First-principles data

Within DFT-LDA, B₅P₃NSb (space group R3m) is found to have a computed energy gap of 0.00 eV.
Within LAK, ordered NbAs₀.₂₅P₀.₇₅ (space group Pmm2) (-1.5% biaxial strain in the (001) plane) is found to have an electronic density of states near the Fermi level (within about 0.2 eV) of 0.128 states/eV per atom.
Within r2SCAN meta-GGA, YAgS2 (space group P-421m) is found to have a ρ of 4.942 g cm⁻³, an average distance from each atom to its closest neighbor of 2.636 Å, an a of 6.545 Å, a c of 4.092 Å and an average S-site bond length (5 nearest neighbors) of 2.699 Å.
Within r2SCAN meta-GGA, Al₂Te₃ (space group Cc) (at 2 GPa) is found to have a first-shell Al bond distance (max.) of 2.656 Å and a ΔV/V0 of -6.050 %.
Within GGA-PBEsol, NiIr7 (space group Fm-3m) is found to have a magnetization M of 0.27 μ_B/atom.
Si₇C (space group Amm2) was studied in DFT-LDA, where its electronic density of states near the Fermi level (within about 0.2 eV) equals 0.091 states/eV per atom.
Within GGA-PBEsol, Ag₂Pt₅Pd (space group Immm) (-0.8% uniaxial strain along [001]) is found to have an electronic density of states near the Fermi level (within about 0.2 eV) of 0.962 states/eV per atom, a strain energy of 0.460 meV per atom and a σ (uniaxial, tension positive) of -1.170 GPa.
Within HSE06 hybrid DFT, ordered Ba₀.₂₅Sr₀.₅Ca₀.₂₅Se (space group Cmmm) is found to have an average volume per atom of 31.0 Å³ per atom.
Within WC, Al₃Cu₂AgZr₂Sc (space group Amm2) is found to have an electronic density of states near the Fermi level (within about 0.2 eV) of 0.539 states/eV per atom.
Hf₂Ge (space group I4/mcm) (-1% biaxial strain in the (001) plane) was studied in HISS, where its frequency of the lowest Γ-point optical mode (negative values denote imaginary frequencies) equals 87.29 cm^-1.
Within r2SCAN meta-GGA, AlGa₄In₂AsSb₆ (space group Cm) is found to have a CBM effective mass of 0.03 m₀.
Within mBEEF, CdSr₃S₄ (space group Pm3̄m) is found to have an average volume per atom of 26.5 Å³ per atom.
Within N12, InAl2AsPSb (space group C2) (remark: doubtful) is found to have a low-frequency dielectric constant of 13.4.
ordered WTiTe₂.₅Se₁.₅ (space group Pm) was studied in BEEF-vdW (remark: doubtful: it includes the strain energy of another functional's geometry), where its formation enthalpy equals -0.44 eV per atom.
Within r2SCAN meta-GGA, PbCaRb₂O₄ (space group P2/m) is found to have an average high-frequency dielectric constant of 3.934 and an isotropically averaged refractive index n(λ → ∞) of 1.984.
Within vdW-DF2, hexagonal diamond Sn (space group P6₃/mmc) (-1.5% biaxial strain in the (0001) plane) (remark: without LO-TO splitting) is found to have a highest Γ-point phonon frequency of 168 cm^-1. As measured, unstrained Sn (β-Sn, I41/amd) has a highest zone-centre phonon of 132.5 cm⁻¹ (Γ5 mode, neutron scattering).